Simulation summary

According to evGW0 from PBE, indium gallium iodide (InGaI2) (space group Amm2) has a minimum direct band gap (evGW0) of 2.18 eV.